r2SCAN meta-GGA run on B3 AlP, Sn_P defect (remark: this charge state isn't settled) finished: shortest Sn–Al bond length, q = +2 = 2.58 Å, off-center displacement of Sn (charge state +2) = 0.20 Å